Simulation summary

When a Zn atom (bonded to 4 O; 2.57 Å from the defect) at interstitial H (charge +1; as a hydroxyl; nearest metals Zn at 2.4 Å, Ga at 2.4 Å, Zn at 2.6 Å, In at 2.7 Å and Ga at 2.8 Å) in amorphous In-Ga-Zn-O (In:Ga:Zn = 1:1:4) is calculated with r2SCAN (remark: such values missed their lab check; a learned potential made the glass; includes a lasting rearrangement of the glass), the quadrupole coupling C_Q of ⁶⁷Zn is -30.1 MHz and the field-gradient asymmetry η is 0.81.